Computed values

Ba5 Ca1 (Cmmm, no. 65) by DFT-r2SCAN → volume 62.1 Å³ per atom
Cu1 Pd2 Sc4 (R-3m, no. 166) by DFT-r2SCAN → reflectance (450 nm) 26 %, reflectance (550 nm) 44 %, reflectance (633 nm) 53 %, reflectance (650 nm) 53 %
Ca1 La4 Mg2 (R-3m, no. 166) by DFT-r2SCAN → reflectance (450 nm) 63 %, reflectance (550 nm) 68 %, reflectance (633 nm) 68 %, reflectance (650 nm) 68 %
F6 Sn1 W1 (C2/c, no. 15) by r2SCAN+U → effective density of valence states at 300 K 3e+20 per cm³, distance to the next valence band of its spin 0.09 eV, distance to the valence top of the other spin 1.56 eV
Bi2 Eu2 K1 Rb1 (P4mm, no. 99) by r2SCAN+U → mean spins with what they induce (Eu) 6.96 μB
C21H30CuF6Sb (R3, no. 146) by r2SCAN+rVV10 → elastic constant (C11) 24.3 GPa, elastic constant (C12) 10.4 GPa, elastic constant (C13) 8.7 GPa, elastic constant (C33) 22.5 GPa, elastic constant (C44) 3.2 GPa, elastic constant (C14) -0.1 GPa
Fe2 O24 P6 Ti3 W1 (P1, no. 1) by r2SCAN+U shifted to the HSE06 gap → theoretical onset above band gap 0.02 eV, onset of direct absorption at 10 per μm 3.98 eV, direct absorption at 589 nm 0.91 per μm, efficiency of an ideal solar cell 0.5 μm thick by direct absorption 23.5 %
Al1 B2 Li3 O6 (P-1, no. 2) by r2SCAN+SOC → valence spin splitting 0.00 meV, valence spin splitting coefficient α 0.00 eV Å, conduction spin splitting 0.00 meV, conduction spin splitting coefficient α 0.00 eV Å
As1 La1 O1 Ru1 (P4/nmm, no. 129) by DFT-r2SCAN → field gradient Vzz (O) 0.51 ×10²¹ V/m², field gradient's asymmetry (O) 0.00, quadrupole coupling size (O) 0.314 MHz, highest NQR line (O) 0.094 MHz
Ag5 Sc6 Zn1 (Immm, no. 71) by DFT-r2SCAN → volume 19.7 Å³ per atom
Ag1 Al2 Cu1 (P4/mmm, no. 123) by DFT-r2SCAN → field gradient Vzz (Al) 0.41 ×10²¹ V/m², field gradient's asymmetry (Al) 0.00, quadrupole coupling size (Al) 1.45 MHz, highest NQR line (Al) 0.436 MHz
N6 Rb2 Re2 Th1 (C2/m, no. 12) by r2SCAN+SOC → valence spin splitting 0.00 meV, valence spin splitting coefficient α 0.00 eV Å, conduction spin splitting 0.00 meV, conduction spin splitting coefficient α 0.00 eV Å
Au5 La4 Sr1 (P4/mmm, no. 123) by DFT-r2SCAN → resistivity times mean free path along worst axis 19.3 ×10⁻¹⁶ Ω m²
Ga1 Ni2 Pt1 (P4/mmm, no. 123) by DFT-r2SCAN → plasma frequency 4.09 eV, rms Fermi velocity 4.21 ×10⁵ m/s, resistivity times mean free path 13.6 ×10⁻¹⁶ Ω m², lowest plasma frequency 3.62 eV, highest plasma frequency 4.31 eV, resistivity times mean free path along best axis 12.6 ×10⁻¹⁶ Ω m²
Cl5 Cs1 K2 Mn1 (I4/mcm, no. 140) by r2SCAN+U+rVV10 → energy above hull 26 meV/atom, density 2.82 g/cm³
Ga21 Ni10 Tb4 (C2/m, no. 12) by DFT-r2SCAN → volume 15.1 Å³ per atom